Calculated properties

According to PBE0-D3(BJ)//ωB97X-D3(BJ), the gas-phase ligand exchange ZrHF3 + SiH4 → ZrH2F2 + SiH3F (remark: not checked against measurements; the saddle lies below the separated products) has a 298 K activation enthalpy for the singlet channel measured from the separated-reactant asymptote of 90.6 kJ mol⁻¹.

According to ωB97X-D3(BJ), the reactant complex of the gas-phase reaction HfCp2Cl2 + Si(NH2)4 → Hf(NH2)CpCl2 + Si(NH2)3(cyclo[CHCHCHCHCH]) (singlet; second reactant: a molecular model of an amino group; surface modeled: silicon nitride) has an entropy relative to the separated reactants at 298 K and 1 bar of -183.1 J/(mol K) and a net Hirshfeld charge on the first reactant moiety of -0.12 e.

According to r²SCAN, an O atom (bonded to 2 In and 2 Ga; 3.16 Å from the defect) at an O vacancy holding two H (charge +2; as one H on metal and a hydroxyl; the missing O was bonded to 3 Ga; nearest metals Ga at 1.8 Å, Ga at 2.3 Å, Ga at 2.7 Å, Ga at 3.0 Å and Ga at 3.0 Å) in amorphous In-Ga oxide (In:Ga = 1:2) (remark: such values missed their lab check; a learned potential made the glass; the sign means little, as η is near 1) has a ¹⁷O NMR quadrupolar coupling parameter C_Q of 2.28 MHz and a ηQ of 0.99.

According to rev-vdW-DF2, the band of the Si-H stretch of SiH bonded to three Si (one mode per cell) at the reacting site after the step SiH2* → SiH* + H* (bridging neighbouring atoms of two dimers in one row (Si and Ge)) on otherwise clean Si(001)-2×1 (2.4 nm² cell) (remark: not checked against measurements; the product may have lower forms) has an integrated IR absorption intensity per cell, polarised along the surface normal of 10 km/mol.

According to RPBE//rev-vdW-DF2, the reaction Rh(acac)(cod)* + O* → Rh(CH3C(O)CHC(CH2)O)(cod)* + OH* on Rh(111) precovered with 5.1 O per nm² (1.57 nm² cell, acac: acetylacetonate, cod: 1,5-cyclooctadiene) has a reaction barrier referenced to the separately adsorbed reactants of 0.72 eV.

At the r²SCAN level, a suspended (100)-oriented film, 2.98 nm in thickness, of zirconium nitride (ZrN) (Fm3̄m, cubic) (13 atomic layers, 300 K, current along [011]) (remark: not checked against measurements) shows a G_ball/W of 39.4 G₀/nm, an area-specific ballistic conductance G_bal/A of 1.03 ×10¹⁵ S/m², a ballistic conductance per unit area relative to bulk of 0.909 and a ratio of electrical conductivity to that of the bulk for a common constant relaxation time of 0.831.

According to rev-vdW-DF2, the reaction CH3CH2CH2CH* → CH3CH2CH2C* + H* on Si-terminated hexagonal MoSi2(10-11) has a r(C···H) of the scissile bond in the transition structure of 1.59 Å, a transition-state imaginary-mode wavenumber with immobile slab atoms, sign dropped of 994 1/cm, a net Bader charge on the adsorbate in the activated complex of -1.45 e and a zero-point energy correction to the forward activation energy of -0.16 eV.

At the harmonic transition-state theory on r2SCAN+rVV10//rev-vdW-DF2 level, the reaction Ir(C2H4)* → Ir* + C2H4* on Ir(100) (remark: the same calculation in rev-vdW-DF2 missed its lab check on barriers; an earlier saddle may be higher) shows a log10 of the rate constant of the forward reaction in s⁻¹ at 200 °C of 5.1, a log10 of the rate constant of the forward reaction in s⁻¹ at 300 °C of 6.4, a log10 of the rate constant of the forward reaction in s⁻¹ at 400 °C of 7.2 and a common logarithm of the rate constant of the back reaction in s⁻¹ per site, at 300 °C and unit coverages of 9.2.

According to r2SCAN+rVV10, the reaction Si-O + HBr → Si-Br + H-O of one molecule with one Si-O bond in low-k organosilicate glass (SiCOH) with a 1:3 CH3:Si ratio (Si₃₀C₁₀O₅₅H₃₀ supercell) (at one 1.65 Å bond picked for a low transition state, with the attacked Si bonded to 3 O and 1 C, and the leaving O to 2 Si at an angle of 122° to the bond, in the product) (remark: the glass is a bond-switching model) has a net atomic charge on the attacked Si (Bader) of 3.01 e, a Bader charge on the leaving O atom of -1.46 e, a Bader charge on the Br atom of the molecule of -0.69 e and a Bader charge of the transferred hydrogen of 0.63 e.

According to LAK on r2SCAN geometries, a Ga atom (bonded to 5 O at 1.84 to 2.25 Å) in amorphous Ga-Zn oxide (Ga:Zn = 2:1) (defect-free, quenched sample 4) (remark: such values missed their lab check; a learned potential made the glass) has a C_Q(⁷¹Ga) of -9.6 MHz.

According to r2SCAN+rVV10, a single Mo adatom on the Al(111) surface alloy with 25 at.% Cu in the outermost layer (remark: this method missed its lab check on metal adatoms; the adatom is metastable, as it's lower once it enters or rearranges the surface; the adatom is partly embedded, or the surface buckles under it; functionals disagree on its spin; the added element's arrangement is assumed) has an adatom adsorption energy E_ads (gas-phase atom as zero, negative if bound) of -3.451 eV.

At the PBE0-D3(BJ)//ωB97X-D3(BJ) level, Sb(tBu)Cl₂ + e⁻ → SbCl₂⁻ + •C(CH3)3 (DEA, gas phase) (remark: not checked against measurements; a ground state's spin is unsure) shows a thermochemical threshold at 0 K of 0.34 eV.

According to r²SCAN, titanium aluminide (TiAl) (P4/mmm, tetragonal) (L10 structure, in tension along [100], other stresses relaxed) has an elastic modulus E in the small-strain limit of 132 GPa.

According to HSE06 ΔSCF on r2SCAN geometries, an In atom (neighbours O at 2.11, 2.14, 2.17, 2.17, 2.20 and 2.35 Å; nearest metal Ga at 3.17 Å) in amorphous In-Ga-O with In:Ga = 1:5 (defect-free, quenched sample 8) (remark: not checked against measurements; a learned potential made the glass) has an In 3d core-level binding energy shift relative to the In average in the defect-free film of -0.28 eV.

According to harmonic transition-state theory on r2SCAN+rVV10//rev-vdW-DF2, WCl₆* + Si* → WCl₅* + SiCl* at the Si-terminated (112) facet of tetragonal WSi₂ with 14.5 Si per nm² already preadsorbed (1.24 nm² cell) (remark: the same calculation in rev-vdW-DF2 missed its lab check on clean surfaces' barriers; the layer rearranges into a lower form than its reference; an adsorbed state may be short-lived; the surface itself rearranges; the search may have missed a lower arrangement of the layer) has a log10 k_fwd (s⁻¹ per site, unit coverages) at 200 °C of 1.5, a log10 k_fwd (s⁻¹ per site, unit coverages) at 300 °C of 3.5 and a log10 k_fwd (s⁻¹ per site, unit coverages) at 400 °C of 4.9.

According to r²SCAN, vacancy-assisted Li migration in titanium silicon carbide (Ti₃SiC₂) (P6₃/mmc, hexagonal) (on Si's site, paired with a vacancy of Si) (remark: not checked against measurements; activation energies built on it missed their lab check) has a barrier to migration parallel to the (001) plane of 0.92 eV and an E_saddle,max (solute hops) − E_min (solute–vacancy pair) of 0.92 eV.

According to r2SCAN+rVV10, a C atom (bonded to 2 O and C) of intact adsorbed acetic acid on HfO₂(1̄11) (monoclinic, hydroxylated, 2.3 terminal OH + 2.3 bridging OH + 2.3 H₂O per nm²) (coverage 0.76 per nm²) (remark: at best metastable, as a reacted form is lower) has a minimum C–O bond length of 1.25 Å, a maximum bond distance r_max(C–O) of 1.28 Å, a d(C–C) of 1.49 Å and a Δz above the uppermost heavy atom of the adsorbate-free surface of 1.2 Å.

According to TASK, interstitial O near the interface of SiO2 on 4H-SiC(11-20) (1.7 Å into the 4H-SiC from interface 2, bonded to 3 Si at charge +2, bonded to 1 C + 1 Si at charge -2) (remark: one site in one model; a metastable level in HSE06; includes a wider rearrangement of the stack; the defect moves or rebonds away from this site; the same calculation in HSE06 missed its lab check) has an ε(+1/0) − E_VBM, 4H-SiC of 0.32 eV.

According to r2SCAN with semicore states, a Ga atom (bonded to 5 O at 1.85 to 1.99 Å) in amorphous Ga-Zn-O with Ga:Zn = 1:1 (defect-free, quenched sample 3) (remark: such values missed their lab check; a learned potential made the glass) has a C_Q(⁷¹Ga) of -8.5 MHz.

At the spin-polarized r2SCAN+rVV10 on geometries relaxed without spin level, a wurtzite Al₀.₆₇Sc₀.₃₃N(0001) capacitor with short-circuited Pt(111) electrodes (8 cation planes thick, ordered alloy with zigzag chains of the rarer cation, fcc Pt strained to fit the film, single domain, with In in place of all the outermost cations at its top interface, at the top electrode) (remark: the same calculation in r2SCAN+rVV10 missed its lab check; a band edge is near the Fermi level in r2SCAN+rVV10, so carriers may spill into the film; an interface reacted; includes any change in the interface's bonding) shows an n-type SBH difference between polarization states (away from minus toward the electrode) of -0.84 eV.

According to harmonic transition-state theory on optB88-vdW//rev-vdW-DF2, the surface reaction Pt(CH₃)₂(CO)₂_ads → Pt(CH₃)₂(CO)_ads + CO_ads over Pt(111) (remark: the same calculation in rev-vdW-DF2 missed its lab check on barriers) has a log10 of the rate constant of the forward reaction in s⁻¹ at 200 °C of 12.0, a log10 of the rate constant of the forward reaction in s⁻¹ at 300 °C of 12.2, a log10 of the rate constant of the forward reaction in s⁻¹ at 400 °C of 12.4, a common logarithm of the rate constant of the back reaction in s⁻¹ per site, at 300 °C and unit coverages of 9.7 and a log10 of the reactive sticking probability at 300 °C of 0.0.

At the rev-vdW-DF2 level, Cu(CH3NC(CH3)NCH2) adsorbed on Al/Cu-terminated η2-CuAl(001) (axes b < c < a) shows a nearest-neighbour distance from adsorbate Cu to surface Cu of 2.38 Å, a shortest Cu–Al bond length between adsorbate and surface of 2.40 Å, a shortest C–Al bond length between adsorbate and surface of 2.06 Å, a shortest N–Al bond length between adsorbate and surface of 2.06 Å, a length of the longest C-N bond within the adsorbed species of 1.48 Å and a C–C bond length in the adsorbate of 1.50 Å.

According to r2SCAN on r2SCAN+rVV10 geometries, a surface Cu atom (bonded to 9 Cu, and to N and Co of the adsorbate; 0.1 Å below the adsorbate-free surface's top heavy atom) beside intact adsorbed Co(CO)3(NO) on bare Cu(111) (coverage 1.14 per nm²) has an initial-state Bader charge of Cu (no core hole) of 0.11 e and a final-state partial charge on Cu from Bader analysis, including the charge of the core hole of 0.58 e.

At the ωB97M-V with measured sublimation enthalpies level, the overall reaction W(C₆H₆)₂ (g) → W (s) + 2 C₆H₆ (g) (remark: this method missed its lab check) shows a ΔHr at 298 K of -2.88 eV.